Q: What does r²SCAN give for Dion–Jacobson RbLaTa2O7?
A: The optical dielectric constant is 3.84, the ε_ionic is 35.5, the optical refractive index is 1.96, the birefringence is 0.140, the normal-incidence reflectivity from ε∞ is 0.105 and the αel is 19.6 Å³ per formula unit.